- copper(II) dichromate [C2, No. 5], element: Cu: PBEsol+U+V (U and V by linear response) largest moment of an atom by PBEsol+U+V 0.76 μB